{"formula": "Hf4 Ir1 Ru3", "case": "(100)-cut slab, slab thickness ca. 11 Å, Miller indices {110} in the underlying cubic lattice, Pt substitution at the outermost Ru positions", "xc": "DFT-HSE06", "work function [eV]": 4.04}
{"formula": "Mg2 Se2 Te3 Zn3", "sg": "#160", "case": "(11-20)-oriented surface, film 4.3 angstroms in thickness", "xc": "HISS+SOC", "computed smallest direct gap [eV]": 3.208}